DFT results

formula	space group	method	bulk modulus B_0 [GPa]
Pb3(AsO4)2	P2_1/c	r²SCAN	48